| Crystal | Space group | System | Method | Remark | Result |
|---|---|---|---|---|---|
| V9Zn2Si16 | P1 | far pair | BEEF-vdW | - | density of states within about 0.4 eV of the Fermi level 0.466 states/eV per atom |
| Ge7Si3 | No. 119 | Ga_Ge defect (site 3 of 4), 1 in 21 | DFT-PBEsol | - | calculated widest gap near the Fermi level 0.209 eV; calculated gap between filled and empty levels 0.000 eV |
| LaAgCu | - | (110)-cut slab, about 8 Å thick (on the ordered crystal's own axes), with Lu for the outermost La | DFT-HSE06 | - | density of states within about 0.2 eV of the Fermi level 0.516 states/eV per atom |
| Al2PAs | No. 5 | V_P× defect (site 1 of 3), 36-atom cell | DFT (LDA) | doubtful | net spin moment of the cell 0.152 μB; largest spin moment on one atom 0.009 μB |